crystal	symmetry	method	remark	ΔE_mix vs. C2 Li2TaNbO6 and C2 Na2TaNbO6 [meV/atom]
monoclinic LiNaNbO6Ta	C2, no. 5	HSEsol	doubtful: it includes the strain energy of another functional's geometry	-1.672